| Crystal | Case | Theory | Remark | Result |
|---|---|---|---|---|
| a-SiCN:H with 21 at.% H (modeled as Si<sub>46</sub>N<sub>32</sub>C<sub>26</sub>H<sub>28</sub>) | reaction Si-C + NH3 → Si-NH2 + H-C of one molecule with one Si-C bond, at one 1.96 Å bond picked for a low transition state, with the attacked Si bonded to 1 H and 3 C, and the leaving C to 4 Si at angles of 87°, 99° and 117° to the bond | r²SCAN+rVV10 | barely checked against measurements; the glass is a bond-switching model; other bonds change too; this glass's gap and easiest reactions may be those of defects; probably about 0.2 eV too low, to judge by coupled cluster on molecules; the highest of 2 saddles | transition-state energy (relative to the free gas and the empty glass) 0.27 eV; activation barrier (from the molecule's lowest state beside the bond) 0.60 eV |
| HF-assisted Si-O hydrolysis step in aqueous etching of SiO<sub>2</sub> (modeled by the SiF<sub>3</sub>-OSiH<sub>3</sub> cluster) | 3 further explicit waters, etchant at 1 mol/L, associative path | r²SCAN-D4/SMD//B3LYP-D4 | this method missed its lab check; in ωB97M-V/SMD it lies below a neighboring minimum, so is no barrier from that side | Gibbs energy of the third transition state relative to the separated reactants (2 H transfers, 25 °C) 23.2 kJ/mol |